| compound | method | result |
|---|---|---|
| film of FeAs2(010) on GeS(100) | r2SCAN+rVV10 | W_sep 0.420 J m-2; minimum interfacial distance 2.81 angstrom; interfacial dipole 0.344 eV |
| Ta(110) in contact with bixbyite-type Sc2O3(110) | r2SCAN+rVV10 with HSE06 band edges | n-SBH 1.53 eV |